crystal & case & functional & remark & result \\
\hline
SiCl2 on the Co/Si-terminated (110) surface of CoSi2 & - & rev-vdW-DF2 & - & zero-point energy change on adsorption 0.04 eV; net Bader charge on the adsorbate 0.01 e; work function change on adsorption (one adsorbate per 1.21 nm²) 0.21 eV; highest harmonic wavenumber of the adsorbate 524 cm-1 \\
AlCl3 on the Al/Ni-terminated (110) surface of NiAl & - & rev-vdW-DF2 & - & zero-point energy change on adsorption 0.01 eV; net Bader charge on the adsorbate -0.29 e; work function change on adsorption (one adsorbate per 0.94 nm²) 0.61 eV; highest harmonic wavenumber of the adsorbate 493 cm-1 \\
HCl adsorbed on Si-terminated tetragonal WSi2(112) & - & rev-vdW-DF2 & - & zero-point energy change on adsorption 0.02 eV; net Bader charge on the adsorbate -0.08 e; work function change on adsorption (one adsorbate per 1.24 nm²) 0.26 eV; highest harmonic wavenumber of the adsorbate 2506 cm-1 \\
C2H2 adsorbed on the Cu(111) surface & - & rev-vdW-DF2 & - & zero-point energy change on adsorption 0.06 eV; net Bader charge on the adsorbate -0.64 e; work function change on adsorption (one adsorbate per 0.9 nm²) -0.46 eV; highest harmonic wavenumber of the adsorbate 2990 cm-1 \\
Ru(chd)(CO)3 adsorbed on Ru(10-15) & chd: 1,3-cyclohexadiene & rev-vdW-DF2 & some starts fell apart, so it may be short-lived & zero-point energy change on adsorption -0.06 eV; net Bader charge on the adsorbate -1.57 e; work function change on adsorption (one adsorbate per 1.69 nm²) -0.41 eV; highest harmonic wavenumber of the adsorbate 3108 cm-1 \\
CH3C(CH2)OH adsorbed on Ru/Si-terminated CsCl-type RuSi(110) & - & rev-vdW-DF2 & - & zero-point energy change on adsorption 0.03 eV; net Bader charge on the adsorbate 0.11 e; work function change on adsorption (one adsorbate per 0.97 nm²) -0.80 eV; highest harmonic wavenumber of the adsorbate 3409 cm-1 \\
SiH3OC(CH3)(CHC(CH3)(O)) adsorbed on Sc/Si-terminated ScSi(010) (axes c < a < b) & - & rev-vdW-DF2 & the program warned about an electronic state; a lower, chelated state may have been missed & zero-point energy change on adsorption -0.1 eV; net Bader charge on the adsorbate -2.10 e; work function change on adsorption (one adsorbate per 1.16 nm²) 0.57 eV; highest harmonic wavenumber of the adsorbate 3063 cm-1 \\
SiH3OCH(CH2N(CH3)2)(CH3) adsorbed on Ni/Si-terminated NiSi(111) & - & rev-vdW-DF2 & some starts fell apart, so it may be short-lived & zero-point energy change on adsorption 0.04 eV; net Bader charge on the adsorbate -0.04 e; work function change on adsorption (one adsorbate per 1.16 nm²) -1.49 eV; highest harmonic wavenumber of the adsorbate 3037 cm-1 \\